r2SCAN predicts that a (110)-oriented slab of Rh5Ni (about 8 Å thick ({100} on the underlying cubic axes), with Co for the outermost Ni) has a net spin moment of 0.75 μB per atom. HSE06 gives In8Al4P6SbAs5 (Cm) (remark: doubtful: it includes the strain energy of another functional's geometry) an energy relative to the composition-weighted average of In4Al2P3As3 and In4Al2P3Sb3 in their P3m1 forms of 5.619 meV/atom. r2SCAN predicts that NiRhF6 (P312) has a net spin moment of 0.38 μB per atom. PBEsol predicts that the (100) surface of Sc3Ir2Cu (Cmmm) (9.1 Å film) has a surface formation energy of 1.64 J/m2.